First-principles data

Q: What does r²SCAN+rVV10 give for the reaction O-Si(nPr)(OMe)2* + H2O → O-Si(nPr)(OH)(OMe)* + MeOH (co-reactant's ligand exchange; following O-H* + Si(nPr)(OMe)3 → O-Si(nPr)(OMe)2* + MeOH; the grafted Si is bonded to one O of the surface) on amorphous SiO<sub>2</sub> with a surface OH concentration of 4.1 per nm² (lateral cell area of 1.45 nm²) (remark: not checked against measurements; one patch of a glass that a learned potential made)?
A: The pre-reaction adsorption energy, negative when bound is -0.41 eV, the reaction energy ΔE, separated reactants → separated products is 0.12 eV, the reaction energy from separated reactants to separated products, best site found is 0.06 eV, the reaction energy ΔE, separated reactants → adsorbed products (before desorption) is -0.21 eV and the desorption energy of the gas-phase product is 0.33 eV.

Q: What does PBE0-D3(BJ)/SMD//B3LYP-D4 give for the aqueous cleavage of the Hf-O bond of HfF3-OSi(OH)3 (a cluster model of a silicate of Hf) by water (3 further explicit waters, in pure water, hydrolysis) (remark: this method missed its lab check; no saddle was found, so a constrained structure stands in for it; includes the metal's uptake of water; the metal may hold too few waters; forms with a further bridge, which can be much lower, were left out)?
A: The ΔG<sub>TS</sub> relative to the free reactants for Hf–O bond scission at 25 °C is -18.3 kJ mol⁻¹.

Task: estimate the optB88-vdW//r²SCAN+rVV10 result for the reaction Ru(EtCp)2 → C14H17Ru* + H* (by C-H scission; Ru(EtCp)2 = bis(ethylcyclopentadienyl)ruthenium) at a full inhibitor layer of 3-hexyne (bound by hexyne → C6H9* + ½ H2; 3.3 per nm²) on clean molybdenum (110) surface (slab cell with a surface area of 1.54 nm²) (remark: not checked against measurements; the inhibitors move aside, over an unknown barrier).
Answer: reaction energy with the products still adsorbed, referenced to the separated reactants 0.23 eV

Q: What does r²SCAN+rVV10 give for polar Pca2₁ ZrO<sub>2</sub> containing Al on 6.25% of cation sites together with compensating O-site vacancies on 1.56% of O sites (zero external stress, one special quasi-random Zr<sub>30</sub>Al<sub>2</sub>O<sub>63</sub> cell, domain-wall-free switching with interchange of the spacer and polar layers)?
A: The cell volume per cation at the saddle point is 33.71 Å³ and the calculated E<sub>gap</sub> (at the transition state) is 4.03 eV.

Q: What does r²SCAN+rVV10 give for the reaction MoCl5 → MoCl4* + Cl* at a full inhibitor layer of trimethoxy(propyl)silane (bound by Si(nPr)(OMe)3 → SiC5H13O2* + CH2O* + ½ H2; 2.0 per nm²), less one molecule per cell, on bare W(110) (1.48 nm² cell) (remark: not checked against measurements; other bonds change too; the reference layer relaxed to a lower form)?
A: The reaction energy with the products still adsorbed, referenced to the separated reactants is -6.68 eV.

Q: What does rev-vdW-DF2 give for the reaction Ru(C2H5)(CO)* → Ru(CO)* + C2H5* on Ru(0001) (remark: this method puts whole depositions too far uphill)?
A: The reaction energy at infinite separation of the adsorbed species is 0.20 eV.

Q: What does DD-RSH-CAM give for Y on Si's site in 3C-SiC (F-43m) (remark: this method missed its lab check on levels)?
A: The zero-phonon line for electron capture in charge state 0 is 1.33 eV, the lattice relaxation energy for electron capture by the 0 charge state is 0.58 eV, the mean phonon energy of the q → q − 1 electron-capture transition with q = 0 is 75 meV, the S (Huang–Rhys, lower bound) for e⁻ capture at q = 0 is 7.7, the classical electron capture barrier ΔE<sub>b</sub> (initial charge 0) is 0.25 eV and the peak photon energy emitted if electron capture by the 0 charge state is radiative is 0.75 eV.

Task: estimate the LAK result for Li<sub>2</sub>PdGa (F-43m) (crystal structure from r2SCAN).
Answer: average carrier speed at the Fermi level 9.94 ×10⁵ m/s